DFT results

Formula & Symmetry & Case & Theory & Remark & Result \\
\hline
GaSb & F-43m, no. 216 & 1/2[1-10](110) slip & LDA on r2SCAN geometries & not checked against measurements & unstable stacking fault energy γ_usf with relaxation only normal to the slip plane 1118 mJ/m² \\
Al3Ta & I4/mmm, no. 139 & slip on (001) with slip vector [010], between atomic planes 2.13 Å apart & PBEsol on r2SCAN geometries & not checked against measurements & unstable stacking fault energy γ_usf with relaxation only normal to the slip plane 2494 mJ/m² \\
Y & P63/mmc & slip by 1/3[2-1-10] on (0001) & RPBE on r2SCAN geometries & not checked against measurements & unstable stacking fault energy γ_usf with relaxation only normal to the slip plane 361 mJ/m² \\
TaP & I41md, no. 109 & slip on (010) with slip vector [100], between atomic planes 1.66 Å apart & RPBE on r2SCAN geometries & not checked against measurements & unstable stacking fault energy γ_usf with relaxation only normal to the slip plane 2540 mJ/m² \\
NiSi2 & Fm-3m, no. 225 & slip on (001) with slip vector [100], between atomic planes 1.35 Å apart & RPBE on r2SCAN geometries & not checked against measurements & unstable stacking fault energy γ_usf with relaxation only normal to the slip plane 1443 mJ/m² \\
Ru & P63/mmc, no. 194 & 1/3[-12-10](10-10) slip, under 3% compressive strain along the plane's normal, counting the work against that constant stress & LDA on r2SCAN geometries & not checked against measurements & unstable stacking fault energy γ_usf with relaxation only normal to the slip plane 1704 mJ/m² \\
AlAs & F-43m, no. 216 & 1/2[110](001) slip, between atomic planes 1.42 Å apart & HSE06 on r2SCAN geometries & not checked against measurements & unstable stacking fault energy γ_usf with relaxation only normal to the slip plane 2387 mJ/m² \\
GeO2 & P42/mnm, no. 136 & slip on (101) with slip vector [10-1], between atomic planes 0.74 Å apart & r2SCAN & not checked against measurements & unstable stacking fault energy γ_usf with relaxation only normal to the slip plane 4182 mJ/m²; fractional slip displacement at the energy maximum, relaxed only along the plane normal 0.31; maximum restoring stress, relaxation along the plane normal only 50.09 GPa \\
GaN & P63mc & slip by 1/3[1-100] on (0001), in the glide set, under 2% tensile biaxial strain in the plane & LDA on r2SCAN geometries & not checked against measurements & unstable stacking fault energy γ_usf with relaxation only normal to the slip plane 1752 mJ/m²; generalized stacking fault energy (GSFE) at the end of the slip path, relaxed only normal to the fault plane 47.1 mJ/m² \\
SiC & F-43m, no. 216 & 1/2[1-10](111) slip, in the shuffle set, with 2×10²⁰ free holes per cm³ & PBEsol on r2SCAN geometries & not checked against measurements & unstable stacking-fault energy, also relaxed sideways 3326 mJ/m² \\
BN & F-43m, no. 216 & 1/2[110](001) slip, between atomic planes 0.90 Å apart & HSE06 on r2SCAN geometries & not checked against measurements & unstable stacking fault energy γ_usf with relaxation only normal to the slip plane 15376 mJ/m² \\
InP & F-43m & slip by 1/2[1-10] on (111), in the shuffle set, under 3% compressive strain along the plane's normal, counting the work against that constant stress & PBEsol on r2SCAN geometries & not checked against measurements & unstable stacking fault energy γ_usf with relaxation only normal to the slip plane 878 mJ/m² \\
AlSb & F-43m & slip by 1/6[11-2] on (111), in the glide set, under 2% compressive biaxial strain in the plane & PBEsol on r2SCAN geometries & not checked against measurements & unstable stacking fault energy γ_usf with relaxation only normal to the slip plane 1157 mJ/m²; generalized stacking fault energy (GSFE) at the end of the slip path, relaxed only normal to the fault plane 16.6 mJ/m² \\
Al3Sc & Pm-3m & slip by 1/2[1-10] on (111), between atomic planes 2.36 Å apart & r2SCAN & not checked against measurements & unstable stacking fault energy γ_usf with relaxation only normal to the slip plane 1042 mJ/m²; fractional slip displacement at the energy maximum, relaxed only along the plane normal 0.6; maximum restoring stress, relaxation along the plane normal only 10.09 GPa; generalized stacking fault energy (GSFE) at the end of the slip path, relaxed only normal to the fault plane 602 mJ/m² \\
CdSe & P63mc & slip by 1/3[1-100] on (0001), in the glide set & LDA on r2SCAN geometries & not checked against measurements & unstable stacking fault energy γ_usf with relaxation only normal to the slip plane 666 mJ/m²; generalized stacking fault energy (GSFE) at the end of the slip path, relaxed only normal to the fault plane 0.7 mJ/m² \\
HfSi2 & Cmcm, no. 63 & slip on (001) with slip vector [100], between atomic planes 1.82 Å apart, axes c < a < b & PBEsol on r2SCAN geometries & not checked against measurements & unstable stacking fault energy γ_usf with relaxation only normal to the slip plane 1946 mJ/m² \\
InAs & F-43m, no. 216 & 1/6[11-2](111) slip, in the glide set, beside an intrinsic fault, as in twinning & PBEsol on r2SCAN geometries & not checked against measurements & unstable stacking energy measured from the perfect lattice, with relaxation only perpendicular to the slip plane 1045 mJ/m²; generalized stacking fault energy (GSFE) at the end of the slip path, referenced to the perfect crystal, relaxed only normal to the fault plane 33.4 mJ/m² \\
BAs & F-43m & slip by 1/6[11-2] on (111), in the glide set, under 3% compressive strain along the plane's normal, counting the work against that constant stress & HSE06 on r2SCAN geometries & not checked against measurements & unstable stacking fault energy γ_usf with relaxation only normal to the slip plane 2826 mJ/m²; generalized stacking fault energy (GSFE) at the end of the slip path, relaxed only normal to the fault plane 109 mJ/m² \\
Ge & Fd-3m & slip by 1/6[11-2] on (111), in the glide set, with 10×10²⁰ free holes per cm³ & HSE06 on r2SCAN geometries & not checked against measurements; the cell has little or no gap & unstable stacking fault energy γ_usf with relaxation only normal to the slip plane 1404 mJ/m²; generalized stacking fault energy (GSFE) at the end of the slip path, relaxed only normal to the fault plane 59.9 mJ/m² \\
ZnSe & F-43m, no. 216 & 1/6[11-2](111) slip, in the glide set, with 2×10²⁰ free electrons per cm³ & PBEsol on r2SCAN geometries & not checked against measurements & unstable stacking fault energy γ_usf with relaxation only normal to the slip plane 748 mJ/m²; generalized stacking fault energy (GSFE) at the end of the slip path, relaxed only normal to the fault plane 21.5 mJ/m² \\
InSb & F-43m, no. 216 & 1/2[110](001) slip, between atomic planes 1.64 Å apart & LDA on r2SCAN geometries & not checked against measurements & unstable stacking fault energy γ_usf with relaxation only normal to the slip plane 1049 mJ/m² \\
TiAl & P4/mmm & slip by 1/6[11-2] on (111) & RPBE on r2SCAN geometries & not checked against measurements & unstable stacking fault energy γ_usf with relaxation only normal to the slip plane 317 mJ/m²; generalized stacking fault energy (GSFE) at the end of the slip path, relaxed only normal to the fault plane 185 mJ/m² \\
CoSi & P213 & slip by [010] on (001), between atomic planes 1.28 Å apart & LDA on r2SCAN geometries & not checked against measurements & unstable stacking fault energy γ_usf with relaxation only normal to the slip plane 1871 mJ/m² \\
GaP & F-43m, no. 216 & 1/2[1-10](111) slip, in the shuffle set, under 3% tensile strain along the plane's normal, counting the work against that constant stress & HSE06 on r2SCAN geometries & not checked against measurements & unstable stacking-fault energy, also relaxed sideways 1472 mJ/m² \\